At the HSE06 (partly with r2SCAN force constants) + T-matrix and Boltzmann transport level, the Co<sub>Ga</sub> defect in wurtzite GaN (+2 charge state, excluding phonon scattering by free carriers, isotropic average) (remark: the same calculation in r2SCAN missed its lab check on dopants that give free carriers; the defect's scattering is probably a little low; the change in the bonds probably reaches beyond the atoms calculated; from a small supercell, whose images affect the defect strongly) shows a defect concentration n<sub>d</sub> that lowers κ<sub>L</sub> by 10% at room temperature of 1.4e+19 cm^-3 and a defect concentration n<sub>d</sub> that lowers κ<sub>L</sub> by 50% at room temperature of 3.5e+20 cm^-3.

At the PBEsol ΔSCF on r2SCAN+rVV10 geometries level, a surface Al atom (bonded to 3 O, and to Cl of the adsorbate; 1.7 Å below the adsorbate-free surface's top heavy atom) beside reacted SiMe3Cl (split into C3H9Si (on O) and Cl (on Al)) on hydroxyl-covered α-Al<sub>2</sub>O<sub>3</sub>(0001) bearing 5.1 bridging and 5.1 terminal OH per nm² (adsorbed at an areal density of 0.73/nm²) (remark: its lab check passed, but had no case like this; its calibration, in a metal, may not carry over; other products may be lower) shows an Al 2p3/2 core-level binding energy (CLBE, from the surface's pre-adsorption vacuum level, aligned to one measured peak) of 79.81 eV.